DFT results

Compound; Case; Method; Remark; Result
(2×1)-reconstructed Si(100) surface with each dimer atom capped by one H; "surface Si atom (bonded to 4 Si, and to Cu of the adsorbate; 1.1 Å below the adsorbate-free surface's top heavy atom) beside the adsorbed product of the step Si-H* + Cu(acac)2 → Si-Cu(acac)* + Hacac, θ = 0.85 nm⁻²"; HSE06 ΔSCF on r²SCAN+rVV10 geometries; "its lab check passed, but had no case like this; the product may have lower forms"; "Si 2p3/2 binding energy (referenced to the vacuum level of the adsorbate-free surface, calibrated to one measured line) 104.15 eV; Si 2p3/2 BE shift from the substrate signal 0.24 eV"
pristine (10-10) facet of β-phase Si3N4; "surface Si atom (bonded to 3 N, and to N of the adsorbate; 0.2 Å above the adsorbate-free surface's top heavy atom) beside intact adsorbed NH3, θ = 0.76 nm⁻²"; r²SCAN ΔSCF on r²SCAN+rVV10 geometries; its lab check passed, but had no case like this; "Si 2p3/2 binding energy (referenced to the vacuum level of the adsorbate-free surface, calibrated to one measured line) 108.30 eV; Si 2p3/2 BE shift from the substrate signal 0.92 eV; initial-state term of ΔE_B(Si 2p3/2) relative to the substrate line 0.68 eV; Si 2p3/2 XPS shift due to final-state effects, measured from the substrate's own peak 0.24 eV"
hydroxylated monoclinic HfO2(-111) surface (2.3 terminal OH/nm², 2.3 bridging OH/nm²); "Si atom (in C3H9Si; bonded to 3 C, and to O of the surface) of reacted SiMe3F (split into C3H9Si (on O) and F (on Hf)), θ = 0.76 nm⁻²"; HSE06 ΔSCF on r²SCAN+rVV10 geometries; "its lab check passed, but had no case like this; other products may be lower"; Si 2p3/2 binding energy (referenced to the vacuum level of the adsorbate-free surface, calibrated to one measured line) 106.50 eV
bare C54-TiSi2(001); "surface Si atom (bonded to Si and 4 Ti, and to Mo of the adsorbate; 0.1 Å below the adsorbate-free surface's top heavy atom) beside intact adsorbed MoOCl4, coverage 0.64 per nm²"; RPBE ΔSCF on r²SCAN+rVV10 geometries; "its lab check passed, but had no case like this; the thin slab distorts; the surface is metastable, as it has a lower form; partly dissociated, with a bond stretched by over 18%; at best metastable, as a reacted form is lower"; "Si 2p3/2 BE (vs. E_F, one-point calibration to experiment) 99.24 eV; Si 2p3/2 BE shift from the substrate signal 0.16 eV"